Formula; Case; Theory; Remark; Result
L12 Al3Sc(111) / 6 atomic planes of rock-salt TiN(001) / L12 Al3Sc(111) junction; bottom layer first, surface-cell ratio 3:10:3, strain ≤ 2.3%, close-packed directions parallel, both leads aligned; RPBE; "the same calculation in r2SCAN missed its lab check; an idealized interface"; work of adhesion of the top Al3Sc on TiN 0.83 J/m2
fcc Rh(111) / 4 atomic planes of W2N (fcc metal with ordered N in half of its octahedral holes)(001) / fcc Rh(111) junction; stack listed bottom to top, 15:5:15 surface unit cells, maximum strain 2%, twist between close-packed rows of successive crystals 4° then 4°, leads aligned; r²SCAN; "this method missed its lab check; an idealized interface; a layer is distorted or partly rebuilt; it has moments that may be an artifact; a lower structure may exist"; interface work of adhesion, W2N/top Rh 4.13 J/m2
C40 TaSi2(0001) / 4 atomic planes of hcp Ru(0001) / C40 TaSi2(0001) junction; bottom layer first, 1, 3 and 1 surface cells matched in that order, strain at most 1.3%, close-packed rows parallel; r²SCAN; "this method missed its lab check; an idealized interface; a lower structure may exist"; work of adhesion of the interface between Ru and the upper TaSi2 5.19 J/m2
the CsCl-type IrAl(110) / 4 atomic planes of hcp Ru(0001) / CsCl-type IrAl(110) junction; listed from the bottom up, matched at 5:10:5 surface cells, strained by up to 3.2%, close-packed rows parallel; r²SCAN; "this method missed its lab check; an idealized interface"; work of adhesion of the interface between Ru and the upper IrAl 4.13 J/m2
bcc Mo(110)/CsCl-type ScAl(110) interface; bottom-up sequence, lattice matching 9:4 (surface cells), largest strain 0.4%, in-plane rotation of close-packed rows 19° per successive crystal; PBEsol; "the same calculation in r2SCAN missed its lab check; an idealized interface"; work of adhesion between the lower Mo and the upper ScAl 3.72 J/m2
the bcc Mo(110) / 4 atomic planes of rock-salt TiN(001) / bcc Mo(110) junction; listed from the bottom up, matched at 7:5:7 surface cells, strained by up to 2.6%, each crystal's close-packed rows turned from the last one's by 9° then 9°; RPBE; "the same calculation in r2SCAN missed its lab check; an idealized interface"; interface work of adhesion, TiN/top Mo 2.12 J/m2
fcc Rh(111)/hcp Ru(0001)/fcc Rh(111) junction with 2 atomic layers of Ru; in bottom-up order, at most 0.4% strain, no twist between close-packed rows, electrodes mutually aligned; RPBE; "the same calculation in r2SCAN missed its lab check; an idealized interface"; thermodynamic work of adhesion, Ru/upper Rh interface 4.29 J/m2
FeB-type TiSi(010) / 4 atomic planes of hcp Ru(0001) / FeB-type TiSi(010) junction; bottom/middle/top, surface cell ratio 3:15:3, ε_max = 2.1%, in-plane rotation of close-packed rows between adjacent crystals 8° (lower interface), 8° (upper interface); r²SCAN; "this method missed its lab check; an idealized interface; it has moments that may be an artifact; a lower structure may exist"; work of adhesion of the interface between Ru and the upper TiSi 4.25 J/m2
the fcc Cu(001) / bcc Mo(001) junction; listed from the bottom up, matched at 8:5 surface cells, strained by up to 0.8%, each crystal's close-packed rows turned from the last one's by 18°; RPBE; "the same calculation in r2SCAN missed its lab check; an idealized interface"; work of adhesion between the lower Cu and the upper Mo 2.67 J/m2
coincidence interface of Mo(110) with Ru(0001); 15:16 interface supercell, azimuthal rotation 24.7°, misfit strain of 3% and 0.9% taken up by Ru; RPBE; "the same calculation in r2SCAN missed its lab check; an idealized interface"; work of adhesion, W_ad 4.21 J/m2
the bcc W(110) / 4 atomic planes of bcc Mo(110) / bcc W(110) junction; listed from the bottom up, strained by up to 0.4%, close-packed rows parallel; RPBE; "the same calculation in r2SCAN missed its lab check; an idealized interface"; thermodynamic work of adhesion, Mo/upper W interface 5.74 J/m2
the C54 TiSi2(001) / 7 atomic planes of Ta-terminated rock-salt TaN(111) / C54 TiSi2(001) junction; listed from the bottom up, matched at 3:7:3 surface cells, strained by up to 0.4%, each crystal's close-packed rows turned from the last one's by 18° then 18°, with a the shortest axis and c the longest; r²SCAN; "this method missed its lab check; an idealized interface; it has moments that may be an artifact; a lower structure may exist"; work of adhesion of the top TiSi2 on TaN 4.38 J/m2